Simulation summary

LDA run on Ga2BP3 (Cc) finished: ⟨dNN⟩ (B site, 4-fold coordination) = 1.990 Å
r²SCAN run on Y3Sc2BN6 (P2/m) finished: ⟨dNN⟩ (B site, 4-fold coordination) = 2.035 Å
GGA-PBEsol run on BAl7N8 (Pm) finished: ⟨dNN⟩ (B site, 4-fold coordination) = 1.690 Å
PBE+D3(BJ) run on Sb2BP2As (Cm) finished: ⟨dNN⟩ (B site, 4-fold coordination) = 2.019 Å